We ran DFT-HSE06 on Ga3AlNAs3 (space group Amm2) and found that its ΔH_f is -0.26 eV per atom.

We ran DFT-r2SCAN on Heusler HfPd2Sn (space group Fm-3m) and found that its ΔH_f is -0.71 eV per atom.